Calculated properties

When the rhombohedral ZnPdF6(01-12)/tetragonal copper indium diselenide (101) interface is calculated with r2SCAN+rVV10 with HSE06 band edges, the valence offset (film less substrate) is -2.93 eV and the conduction offset (film less substrate) is 0.226 eV. When the tetragonal strontium orthotitanate (001)/tetragonal K2HgO2(001) interface, lattice match 2 is calculated with r2SCAN+rVV10 with HSE06 band edges, the valence offset (film less substrate) is -0.0711 eV and the conduction offset (film less substrate) is 0.177 eV. We ran r2SCAN+rVV10 with HSE06 band edges on C2/c SnNb2O6(100) on Pnma Sr2Sn(100) and found that its valence offset (film less substrate) is -1.87 eV and its conduction offset (film less substrate) is 0.0802 eV. We ran r2SCAN+rVV10 with HSE06 band edges on the antifluorite magnesium silicide (111)/fluorite calcium fluoride (111) interface and found that its valence offset (film less substrate) is 7.47 eV and its conduction offset (film less substrate) is -1.49 eV.